First-principles data

hybrid DFT (HSE06) gives the (11-20) surface of AlAg5 in P-3m1 (8.7 Å slab) a calculated band gap of 0.00 eV.

hybrid DFT (HSE06) gives the (001) surface of cotunnite-type MnF2 in Pnma (10.3 Å slab) (remark: not the ground state; doubtful: the cells may differ in a second way, such as a distortion that only some of them made, so their differences needn't come from the stated change) a calculated band gap of 4.31 eV. Measurements on bulk MnF2 (phase not stated) find a band gap of 9.9 eV (polymorph uncertain).

hybrid DFT (HSE06) predicts that AlCu2PtSc4 in R-3m has a calculated band gap of 0.00 eV.

hybrid DFT (HSE06) predicts that the (100) surface of Ir2SrAs2 in I4/mmm (6.1 Å slab) has a calculated band gap of 0.00 eV.

hybrid DFT (HSE06) predicts that CuNi2RuFe2 in C2 has a calculated band gap of 0.00 eV.

DFT-PBEsol gives the (001) surface of CdAs2 in P4_12_12 (15.5 Å slab) a calculated band gap of 1.11 eV. As measured, bulk CdAs2 (tetragonal, I4122) has a band gap of 1.0 eV.

hybrid DFT (HSE06) gives the (001) surface of Hf2RuAu6 in C2/m (18.5 Å film) a calculated band gap of 0.00 eV.

mBEEF gives a film with its surfaces parallel to the (010) planes of RuTa (roughly 10 Å in thickness, outermost Ru sites occupied by Cu) a calculated band gap of 0.00 eV.

hybrid DFT (HSE06) gives the (110) surface of V2Ti2HfN5 in I4/mmm (8.5 Å slab) a calculated band gap of 0.00 eV.

HSE12s predicts that CuNiCo2 in I-4m2 has a calculated band gap of 0.00 eV.

HISS gives the (110) surface of cubic K2GeF6 (5.8 Å slab) a calculated band gap of 9.74 eV.

AM05 gives Co4MoNbTi6 in I4/mmm a calculated band gap of 0.00 eV.